- saturated AlN(10-10) with one Al–OH bond per topmost Al and one N–H bond per topmost N, band of the antisymmetric C-H stretch of CH3 bonded to N (the higher in wavenumber of 2 such; 5 modes per cell) at the reacting site after the step O-H* + Hf(NMe2)4 → O-Hf(NMe2)3* + HNMe2, 0.9 nm² cell: PBEsol (remark: the product may have lower forms) average length of the stretching bonds 1.106 Å
- tetragonal NbP (niobium phosphide) (I4_1md, tetragonal), freestanding 0.67-nm-thick (100)-oriented thin film, 4 atomic layers, with 2.6 Cl atoms/nm² adsorbed in an ordered layer on the top face, 300 K, current along [010]: RPBE on rescaled r2SCAN geometries (remark: not checked against measurements) ballistic-limit G/W 3.28 G₀/nm, G_ballistic/A 0.378 ×10¹⁵ S/m², conductance per unit cross section relative to bulk in the ballistic limit 6.09, conductivity relative to bulk at the same constant relaxation time 3.21, ballistic conductance ratio G/G_clean (same crystallographic direction) 0.803
- ZnO:Bi (P6₃mc) with [Bi] = 5.9×10²⁰ cm⁻³ (1.39% of Zn sites), periodic array of neutral dopants, at the undoped r2SCAN lattice, no spin-orbit coupling: TASK on r2SCAN geometries (remark: not checked against measurements) change in VBM energy due to doping, with the host atom cores as reference -0.005 eV, unfolded weight at the valence band edge E_v 96 %, Bi character at the top of the valence band 0.0 %, energy shift of the bottom of the conduction band on doping, with the cores of the host atoms lined up 0.120 eV, retained spectral weight at the conduction band minimum (CBM) 90 %, Bi contribution to the conduction band minimum 2.2 %
- amorphous HfO2 with 6.7 OH per nm², band of the bend of OH bonded to two Hf (the highest in wavenumber of 4 such; one mode per cell) at the reacting site after the step O-H* + HfCl4 → O-HfCl3* + HCl, 1.2 nm² cell: r2SCAN+rVV10 (remark: such values missed their lab check in r2SCAN+rVV10; one small patch, and a learned potential made the glass; the product may have lower forms) ω_harm 884 1/cm, harmonic frequency with H replaced by D 676 1/cm
- a 4-atom Mn cluster on α-cristobalite SiO2(101) with 4.9 F per nm², lowest heaped or upright form: r2SCAN+rVV10 d_min(Mn-Mn) in the cluster 2.73 Å, shortest distance to a surface F atom 3.00 Å, net Bader charge of the cluster 0.15 e, Hirshfeld-partitioned net spin moment on the supported cluster 19.8 μ_B, cluster–substrate binding energy excluding the relaxation of the detached cluster (positive = bound) 0.35 eV
- interstitial H in a non-crystalline In-W-Zn mixed oxide (In:W:Zn = 3:1:2 by moles of metal): HSE06 + transition-state theory with r2SCAN prefactors (remark: a learned potential made the glass; the activation energy is too high, to judge by measurements on In-Ga-Zn oxides) standard deviation among samples of the activation energy of the defect diffusivity D, charge +1, 100 to 400 °C 0.18 eV
- hydrolytic cleavage of the zirconium–oxygen bond of the ZrO2 model compound Zr(OH)F2-OZr(OH)3 by H3O⁺ in aqueous acid, 3 further explicit waters, etchant at 1 mol/L, hydrolysis: ωB97M-V/C-PCM//B3LYP-D4 (remark: this method missed its lab check; the metal has fewer neighbors than in many solids, so may react far more easily than its film; the metal may hold too few waters; ωB97M-V's barriers on metals are below measured ones; forms with a further bridge, which can be much lower, were left out) Gibbs energy of activation at 25 °C taken as the largest increase from the reactants or any preceding minimum 69.7 kJ mol⁻¹, log10 of the Eyring rate constant per bond (s⁻¹) at 25 °C and 1 M etchant 0.6
- alpha-AlF3 (01-12), 6-fold coordinated site, reaction Al* + 3 F* + 2 HBr(g) → Al vacancy + AlFBr2(g) + 2 HF(g) at a top Al atom (originally bonded to 6 F), 1.92 nm² cell: HSE06-D3(BJ)//r2SCAN+rVV10 (remark: r2SCAN+rVV10 missed its lab check on which materials etch) energy of the overall reaction per atom removed 5.57 eV
- Al(CH3)3 adsorbed on Ru(10-15) precovered with 2.4 Me-amd per nm², 1.69 nm² cell, Me-amd: N,N'-dimethylacetamidinate: RPBE//rev-vdW-DF2 (remark: the same calculation in rev-vdW-DF2 missed its lab check on clean surfaces; an adsorbed state may be short-lived; it may split as it lands) adsorption energy E_ads (negative = bound) 0.26 eV
- reaction Rh(cod)(Cp)* → Rh(cyclo[CCHCHCHCH])(cod)* + H* on Rh(111), cod: 1,5-cyclooctadiene: harmonic transition-state theory on r2SCAN+rVV10//rev-vdW-DF2 (remark: the same calculation in rev-vdW-DF2 missed its lab check on barriers; an adsorbate's ring lies on the surface, and has nearly left its metal; the slab's lower magnetic state isn't used) log10 of the reverse rate coefficient in s⁻¹ per surface site at 300 °C, for unit coverages of the reacting species -9.6
- gaseous GeH3(iBu), name: isobutylgermane: binary-encounter-Bethe (BEB) theory on G0W0 levels//ωB97X-D3(BJ) (remark: not checked against measurements) electron-impact total ionization cross section (TICS) at 100 eV 15.8 Å², electron-impact total ionization cross section (TICS) at 200 eV 12.1 Å², electron-impact total ionization cross section (TICS) at 500 eV 6.95 Å², electron-impact total ionization cross section (TICS) at 1000 eV 4.16 Å²
- pristine InP(110) surface, etch step *PH2 + *PH → *P + PH3(g) (PH3 forming from PH2 and a neighbouring PH; once the site has reacted with 3 HCl), 1.47 nm² cell: RPBE//r2SCAN+rVV10 (remark: not checked against measurements; the initial surface may have a lower form; the reference surface relaxed to a lower form) reaction energy including product desorption 0.69 eV, ΔE_r for forming the adsorbed products, before they desorb 0.16 eV
- Si diffusion along the coincidence interface of Al(111) with Ti-terminated TiN(111), matched at 13:12 surface cells, rotated by 16.1°, TiN strained by -1.7% and -1.7%: PBEsol (remark: the same calculation in r2SCAN missed its lab check; an idealized interface; may depend on the cell's width) activation energy in the easiest direction minus the bulk value 0.17 eV, Q_gb,min − Q_bulk + E_seg -0.32 eV
- 4H-silicon carbide, magnesium on the silicon site neighboring oxygen on the carbon site, 4H polytype, charge -1, spin 1/2, on the hexagonal site of C and the quasi-cubic site of Si, about Cs symmetry, nucleus: O with 2 Si at 1.75 Å and 1 Mg at 2.05 Å, part of the defect, 2.59 Å from the atom with the most spin: DD-PBE0 on HSE06 geometries Fermi contact hyperfine coupling a_iso of ¹⁷O -52.8 MHz, anisotropic ¹⁷O hyperfine coupling constant b (A∥ = a + 2b) -2.95 MHz, ¹⁷O nuclear quadrupole coupling e²Qq/h -4.74 MHz, Voronoi spin population of the atom 0.032 electrons
- SiO2/Si(110), Si atom (bonded to 3 Si at 2.35 to 2.41 Å; 2.1 Å from the defect's centre; 8.7 Å into the Si from the interface) at a Si vacancy (charge -1; spin moment 1 μB; 8.6 Å into the Si from the interface) in a stack: PBEsol ΔSCF on HSE06 geometries (remark: atoms' shifts narrowly missed their lab check; one small model of the interface; the mean of any spin-split line; the frozen core made Si's shifts 12% too large in test molecules) Si 2p core-level shift (CLS) referenced to the same atom in the defect-free cell -0.83 eV
- LiF(100) slab, ligand transfer F* + Sn(CH3)4 → CH3* + SnF(CH3)3, which hands CH3 to a top Li atom (originally bonded to 5 F), 1.18 nm² cell: r2SCAN+rVV10 d(C–Li) of the new bond in the product 2.35 Å